First-principles data

* WSb2O6 (P21/c, no. 14): r²SCAN B_0 54 GPa